We ran DFT-r2SCAN on the (001) surface of SrAl2SiO3N2 [P212121] and found that its ionization energy is 4.64 eV. We ran DFT-r2SCAN on a (100)-oriented Cs1 Cu1 Se2 surface [P2_1/c] and found that its ionization energy is 2.32 eV.